DFT results

rhombohedral Sn4GeS3Te2 (010) (R3m), film thickness 6.2 Å; PBEsol; ionization energy 4.60 eV